DFT results

cubic As1 Yb1 (Fm-3m, cubic)
functional: PBE+D3
spin moment of Yb: 0.00 μB
observed: ordered moment = 0.82 μB (for Yb)

monoclinic K1 S4 Si1 Yb1 (P21, monoclinic)
functional: revPBE+D3
spin moment of Yb: 0.56 μB